Simulation summary

Task: estimate the PET-OMAD-S (machine-learned potential) result for a neutral Pb-site vacancy (V$_{Pb}$) (site 4 of 4) in Pb$_{7}$Se$_{6}$Te (P$\bar{1}$) (28-atom cell, from the pure elements).
Answer: formation energy 1.5 eV

Q: What does PBEsol give for the (100) surface of CoAl$_{3}$ intermetallic (P4$_{2}$/mnm) (15.5 Å film)?
A: The surface energy is 2.1 J/m2.

Q: What does r2SCAN give for a Ga-on-Si substitution (Ga$_{Si}$) in Ti$_{2}$CSi (P6$_{3}$/mmc) (5.56% Ga)?
A: The lattice constant a is 3.050 Å, the lattice constant c is 12.81 Å, the mean distance from the doped site to its 6 nearest neighbours is 2.722 Å and the change in volume per atom is 0.352 %.

Q: What does PBEsol give for U$_{2}$Cs$_{2}$O$_{6}$BrCl (Pm)?
A: The formation energy is -2.7 eV/atom.

Q: What does r2SCAN give for the (10$\bar{1}$0) surface of Ca$_{3}$PdIn$_{3}$Ge$_{2}$ (calcium palladium indium germanide) (P$\bar{6}$2m) (12.6 Å film)?
A: The mean distance to the nearest neighbour is 2.869 Å, the distance between the film's outermost nuclei is 11.53 Å and the shortest distance between two atoms is 2.747 Å.

Q: What does r2SCAN give for a neutral Hf-site vacancy (V$_{Hf}$) in HfN (hafnium nitride) (P6$_{3}$/mmc) (36-atom cell)?
A: The mean outward shift of the defect site's first shell of neighbours is 0.105 Å and the largest shift of a host atom is 0.108 Å.

Task: estimate the PET-OMat-S (machine-learned potential) result for the (001) surface of Co$_{4}$Ni intermetallic (Immm) (18.3 Å film).
Answer: surface energy 2.5 J/m2

Task: estimate the PET-OMAD-S (machine-learned potential) result for the (11$\bar{2}$0) surface of RbPbTlBr$_{6}$ (rubidium lead thallium bromide) (P312) (11.3 Å film).
Answer: surface energy 0.1 J/m2

Task: estimate the r2SCAN result for the (110) surface of Ir$_{8}$Pd intermetallic (I4/mmm) (11.5 Å film).
Answer: computed band gap 0.0 eV

Task: estimate the HSE06 result for a neutral Cu-site vacancy (V$_{Cu}$) in Ag$_{2}$CuAl$_{2}$ intermetallic (R3m) (35-atom cell, from the pure elements) (remark: doubtful: it includes the strain energy of another functional's geometry).
Answer: formation energy 0.8 eV

Task: estimate the MACE-MPA-0 (machine-learned potential) result for Na$_{2}$PdZnO$_{4}$ (sodium palladium zinc oxide) (P2/m).
Answer: volume 11 Å³/atom

Task: estimate the r2SCAN0 result for InLaCa$_{2}$Se$_{3}$S (Pm).
Answer: computed band gap 1.2 eV

Q: What does LDA give for the (10$\bar{1}$0) surface of Sn$_{2}$Pb$_{2}$S$_{3}$Se (R$\bar{3}$m) (6.0 Å film) (remark: doubtful: it includes the strain energy of another functional's geometry)?
A: The surface energy is 0.5 J/m2.

Q: What does MS-PBEl give for the (110) surface of TiAu$_{2}$Al intermetallic (Fm$\bar{3}$m) (11.3 Å film)?
A: The density of states within about 0.2 eV of the Fermi level is 0.696 states/eV per atom.

Q: What does rev-vdW-DF2 give for a two-dimensional crystal of PtNb$_{2}$S$_{6}$ (platinum niobium sulfide) (C2/m) (2 layers)?
A: The cleavage energy is 0.4 J/m2.

Q: What does r2SCAN give for the (010) surface of Nb$_{2}$IrPdSi$_{2}$ (niobium iridium palladium silicide) (Pmc2$_{1}$) (7.3 Å film)?
A: The work function is 4.5 eV.

Q: What does r2SCAN+D3(BJ)-ATM give for a Lu-on-La substitution (Lu$_{La}$) (10-fold site) in La$_{3}$Pt$_{2}$ intermetallic (R$\bar{3}$) (1 in 18)?
A: The density of states within about 0.4 eV of the Fermi level is 0.905 states/eV per atom.

Task: estimate the PBEsol result for the (001) surface of CrRh2 (I41/amd) (5.6 Å film).
Answer: density of states within about 0.2 eV of the Fermi level 1.567 states/eV per atom, spin polarisation near the Fermi level 17.13 % and largest spin moment on one atom 2.621 μB

Q: What does SCAN+rVV10 give for a neutral interstitial C atom (C$_{i}$) in AuAg$_{5}$Te$_{8}$ (gold silver telluride) (I$\bar{4}$) (28-atom cell, from the pure elements) (remark: doubtful: it includes the strain energy of another functional's geometry)?
A: The formation energy is 3.8 eV.

Q: What does SCAN+rVV10 give for a Zn-on-Cu substitution (Zn$_{Cu}$) in Ag$_{7}$Cu intermetallic (Fm$\bar{3}$m) (1 in 4)?
A: The density of states within about 0.4 eV of the Fermi level is 0.259 states/eV per atom.

Q: What does r2SCAN give for the (010) surface of ScCoTiSi$_{2}$ (scandium cobalt titanium silicide) (C2/m) (7.7 Å film)?
A: The mean distance to the nearest neighbour is 2.366 Å, the distance between the film's outermost nuclei is 6.529 Å and the shortest distance between two atoms is 2.135 Å.

Task: estimate the HSE06 result for a C-on-Zn substitution (C$_{Zn}$) in ZnTe (zinc telluride) (1 in 16).
Answer: lattice constant a 6.107 Å, mean distance from the doped site to its 4 nearest neighbours 2.437 Å and change in volume per atom -1.834 %

Q: What does MS-B86bl give for the (101) surface of Au5Ag4Ge (P4/mmm) (11.4 Å film)?
A: The density of states within about 0.2 eV of the Fermi level is 0.319 states/eV per atom.

Q: What does PBEsol give for a (10-10) film of BaGa5 (about 8 Å thick, with Pt for the outermost Ga)?
A: The mean distance to the nearest neighbour is 2.561 Å, the height between the outermost atoms is 6.039 Å and the distance from a replaced site to the nearest atom of the rest of the film is 2.368 Å.